Within PET-MAD-S 1.6 (machine-learned potential), BaHfSe3 (I4/mcm) is found to have an energy of formation of -1.90 eV per atom.
Within MS2, WSi (P213) (remark: doubtful: it includes the strain energy of another functional's geometry) is found to have an energy of formation of -0.09 eV per atom.
Within r2SCAN+D3(BJ), Ge2Sn3S2Se8 (#156) is found to have an energy of formation of -0.33 eV per atom.
Within HSE, AuSi2 (I4/mmm) (remark: doubtful: it includes the strain energy of another functional's geometry) is found to have an energy of formation of 0.58 eV per atom.
Within GGA-PBEsol, Rh2Au4In7Sn (#6) is found to have an energy of formation of -0.22 eV per atom.
Mo3Co3Ag2 (Pmm2) was studied in HSE (remark: doubtful), where its energy of formation equals 0.52 eV per atom.
Ir3Rh3Pt2Al8 (#42) (Fmm2 order with 57% unlike pairs) was studied in r2SCAN+SOC (remark: doubtful: it includes the strain energy of another functional's geometry), where its energy of formation equals -1.04 eV per atom.
TiNbAlC (#164) (P-3m1 order with 17% unlike pairs) was studied in r²SCAN, where its energy of formation equals -0.74 eV per atom.
Within r²SCAN, cadmium orthosilicate (Cd2SiO4) (#139) is found to have an energy of formation of -1.84 eV per atom.
SrCaSn2O6 (Pmn21) was studied in r²SCAN, where its energy of formation equals -2.51 eV per atom.
Within HSE, Ti3IrPd2Ge2Si (#38) (remark: doubtful: it includes the strain energy of another functional's geometry) is found to have an energy of formation of -0.86 eV per atom.
Within TM, Mg4Zn2STe5 (#156) (remark: doubtful: it includes the strain energy of another functional's geometry) is found to have an energy of formation of -0.65 eV per atom.